Calculated properties

Task: estimate the r2SCAN+rVV10 result for the reaction [C2H3O2]* + Hf(NMe2)4 → NMe2* + [C2H3O2]Hf(NMe2)3* (Hf(NMe2)4 = tetrakis(dimethylamido)hafnium) at a full inhibitor layer of acetic acid (bound by AcOH → C2H3O2* + H*; 3.2 per nm²) on bare C54 TiSi2(001) surface (A = 1.57 nm² per cell) (remark: not checked against measurements; the slab has a lower form).
Answer: reaction energy (from the separated reactants to the adsorbed products) -0.38 eV

Task: estimate the optB88-vdW//r2SCAN+rVV10 result for the reaction [CH3S]* + Mo(CO)6 → [CH3S]Mo(CO)5* + CO at a full inhibitor layer of methanethiol (bound by MeSH → CH3S* + ½ H2; 7.8 per nm²), less one molecule per cell, on clean (110) facet of Mo (A = 1.54 nm² per cell) (remark: not checked against measurements).
Answer: reaction energy (from the separated reactants to the adsorbed products) 0.15 eV

Task: estimate the rev-vdW-DF2//r2SCAN+rVV10 result for the reaction Hf(NEtMe)4 → Hf(NEtMe)3* + NEtMe* (with further changes of bonds, opening one of the surface's Si-O bonds; Hf(NEtMe)4 = tetrakis(ethylmethylamido)hafnium) on dried amorphous SiO2, with strained, exposed Si and 1.4 free OH per nm² (1.45 nm² cell) (remark: not checked against measurements; one patch of a glass that a learned potential made; other bonds change too; the slab has a lower form).
Answer: reaction energy (from the separated reactants to the adsorbed products, with the surface annealed) -5.46 eV

Q: What does rev-vdW-DF2 give for the reaction cyclo[CH2CH2CH2CH2CH2CH]* → cyclo[CH2CH2CH2CH2CHCH]* + H* on Si-terminated Mo3Si(110) (remark: not checked against measurements)?
A: The reaction energy (each species adsorbed separately) is 0.93 eV.

Task: estimate the rev-vdW-DF2 result for the decomposition of adsorbed Ta(NH3)I2 to adsorbed Ta(NH2)I2 and adsorbed H on the nitrogen-terminated (10-11) face of ε-TaN (remark: this method puts whole depositions too far uphill).
Answer: reaction energy (each species adsorbed separately) -1.04 eV

Task: estimate the rev-vdW-DF2//r2SCAN+rVV10 result for the reaction SiH4 → SiH3* + H* (dissociative adsorption) on unpassivated Ir(111) surface (A = 1.02 nm² per surface cell) (remark: not checked against measurements; other bonds change too).
Answer: reaction energy (from the separated reactants to the product) -2.30 eV

Q: What does RPBE//rev-vdW-DF2 give for the CH2CHCHCH2O + O → CH2CHCHCHO + OH reaction with all species adsorbed on Rh(111) (remark: not checked against measurements)?
A: The reaction energy (each species adsorbed separately) is -0.24 eV.

Q: What does RPBE//rev-vdW-DF2 give for the reaction MoH(NH3)Cp2* → MoH(NH2)Cp2* + H* on Mo/N-terminated β-Mo2N(001) (remark: this method puts whole depositions too far uphill)?
A: The reaction energy (each species adsorbed separately) is -1.01 eV.

Task: estimate the r2SCAN+rVV10//rev-vdW-DF2 result for the reaction Ru(cyclo[CCHCHCHCH])(Cp)* → Ru(Cp)* + cyclo[CCHCHCHCH]* on Ru(0001) (remark: this method puts whole depositions too far uphill).
Answer: reaction energy (each species adsorbed separately) 0.43 eV

Q: What does optB88-vdW//rev-vdW-DF2 give for the reaction Al(CH3CH(CH2)CH3)2(iPr-amd)* → Al(CH3CH(CH2)CH3)2* + iPr-amd* on Al-terminated θ-CuAl2(001) (iPr-amd: N,N'-diisopropylacetamidinate) (remark: this method puts whole depositions too far uphill)?
A: The reaction energy (each species adsorbed separately) is -0.30 eV.

Task: estimate the optB88-vdW//rev-vdW-DF2 result for the CHCHCHCHC + O → CHCCHCHC + OH reaction with all species adsorbed on Ni(111) (remark: not checked against measurements).
Answer: reaction energy (each species adsorbed separately) -0.05 eV

Q: What does RPBE//rev-vdW-DF2 give for the reaction of adsorbed AlBr with adsorbed H to form adsorbed Al and adsorbed HBr on Al-terminated Al3Ta(110) (remark: this method puts whole depositions too far uphill; the surface itself rearranges)?
A: The reaction energy (each species adsorbed separately) is 0.91 eV.